DFT results

r²SCAN predicts that tetragonal La3Mn2Si2H4 (I4/mmm) has a ΔEf of -0.71 eV per atom.
PBE gives tetragonal K4MnSbCl3 (P4/nmm) a ΔEf of -1.41 eV per atom.